DFT results

At the LAK level, GeZrO4 [P-4m2] (remark: doubtful: it includes the strain energy of another functional's geometry) shows a formation energy per atom of -2.58 eV per atom. According to WC, monoclinic Ni$_{2}$PtTiSi$_{4}$ [Pm, monoclinic] (remark: doubtful: it includes the strain energy of another functional's geometry) has a formation energy per atom of -0.48 eV per atom. According to DFT (LDA), cubic Zn$_{2}$Pt [Fm$\bar{3}$m, cubic] (remark: doubtful: it includes the strain energy of another functional's geometry) has a formation energy per atom of -0.25 eV per atom. According to DFT-r2SCAN, Cd2ZnO3 [C2/m] has a formation energy per atom of -1.08 eV per atom. According to PBE+U, Cs2VOF5 [Cmcm] has a formation energy per atom of -3.01 eV per atom. At the DFT-PBEsol level, hexagonal ScMgKH$_{6}$ [P$\bar{6}$m2, hexagonal] shows a formation energy per atom of -0.19 eV per atom. At the SevenNet-0 (machine-learned potential) level, orthorhombic Cu$_{3}$Ba$_{2}$ScO$_{7}$ [Pmmm, orthorhombic] shows a formation energy per atom of -1.80 eV per atom. At the PET-MAD-S 1.6 (machine-learned potential) level, In2AlAs2Sb [P3m1] shows a formation energy per atom of -0.33 eV per atom. At the MACE-MPA-0 (machine-learned potential) level, tetragonal ZnSnO$_{2}$ [P$\bar{4}$m2, tetragonal] (remark: doubtful: it relaxed to a cell whose proportions differ from the given one's by over 8%) shows a formation energy per atom of -1.21 eV per atom. At the DFT-PBEsol level, trigonal Cd$_{3}$SeTe$_{2}$ [P3m1, trigonal] shows a formation energy per atom of -0.42 eV per atom. According to DFT-PBE, LaBiFe2O6 [R3] has a formation energy per atom of -1.83 eV per atom. At the DFT-r2SCAN level, monoclinic InKP$_{2}$O$_{7}$ [C2, monoclinic] (remark: doubtful: it includes the strain energy of another functional's geometry) shows a formation energy per atom of -2.24 eV per atom. Experiment gives In2O3 (C-M2O3 type, Ia-3) a formation enthalpy of -926 kJ/mol (298 K). At the DFT-r2SCAN level, Rh2O3(II)-type In$_{2}$O$_{3}$ (remark: doubtful: it includes the strain energy of another functional's geometry) shows a formation energy per atom of -1.83 eV per atom. At the PET-MAD-S 1.6 (machine-learned potential) level, monoclinic TiZrGeSi$_{3}$ [C2, monoclinic] shows a formation energy per atom of -0.47 eV per atom. At the DFT-PBE level, WOs2Al [Fm-3m] shows a formation energy per atom of -0.12 eV per atom. At the TPSS level, cubic BaCsI$_{3}$ [Pm$\bar{3}$m, cubic] shows a formation energy per atom of -1.80 eV per atom. According to MACE-MPA-0 (machine-learned potential), BaAl2ZrO6 [R32] has a formation energy per atom of -2.98 eV per atom. At the DFT-PBEsol level, tetragonal Al$_{2}$AsSb [P$\bar{4}$m2, tetragonal] shows a formation energy per atom of -0.26 eV per atom. At the MACE-MPA-0 (machine-learned potential) level, tetragonal InMn$_{2}$NaTe$_{4}$ [I$\bar{4}$2m, tetragonal] shows a formation energy per atom of -0.39 eV per atom. According to DFT (LDA), cubic GaCd$_{3}$C [Pm$\bar{3}$m, cubic] has a formation energy per atom of 0.80 eV per atom. At the SevenNet-0 (machine-learned potential) level, trigonal Bi$_{2}$SrBa$_{3}$O$_{9}$ [P$\bar{3}$m1, trigonal] shows a formation energy per atom of -2.01 eV per atom. According to rSCAN, orthorhombic GaInAsSb [Pmm2, orthorhombic] (remark: doubtful: it includes the strain energy of another functional's geometry) has a formation energy per atom of -0.27 eV per atom. According to PW91, hexagonal WTiN$_{2}$ [P$\bar{6}$m2, hexagonal] (remark: doubtful: it includes the strain energy of another functional's geometry) has a formation energy per atom of -1.13 eV per atom. At the DFT-PBE level, orthorhombic Pt$_{2}$HfLa [Amm2, orthorhombic] (remark: doubtful: it includes the strain energy of another functional's geometry) shows a formation energy per atom of -0.93 eV per atom. At the DFT-PBEsol level, monoclinic Sb$_{4}$Ga$_{3}$BN$_{8}$ [Pm, monoclinic] (remark: doubtful: it includes the strain energy of another functional's geometry) shows a formation energy per atom of -0.01 eV per atom. According to PET-OMat-S (machine-learned potential), triclinic SnZrMg$_{4}$Si$_{2}$N$_{8}$ [P1, triclinic] has a formation energy per atom of -1.02 eV per atom. At the DFT-PBEsol level, hexagonal Ru$_{2}$P$_{3}$ [P6$_{3}$/mmc, hexagonal] shows a formation energy per atom of -0.14 eV per atom. According to SevenNet-l3i5 (machine-learned potential), rhombohedral Au$_{2}$Cl$_{3}$ [R$\bar{3}$c, rhombohedral] has a formation energy per atom of -0.11 eV per atom. At the DFT-PBEsol level, tetragonal MnCdO$_{3}$ [I4/mcm, tetragonal] shows a formation energy per atom of -1.43 eV per atom. According to LAK, tetragonal VHfN$_{2}$ [P4/mmm, tetragonal] (spins ferromagnetic) (remark: doubtful) has a formation energy per atom of -1.57 eV per atom. According to MACE-MPA-0 (machine-learned potential), ScYAlN3 [P3m1] has a formation energy per atom of -1.50 eV per atom. At the DFT-r2SCAN level, tetragonal AlTlSb$_{2}$ [P$\bar{4}$m2, tetragonal] (remark: doubtful: it includes the strain energy of another functional's geometry) shows a formation energy per atom of -0.06 eV per atom.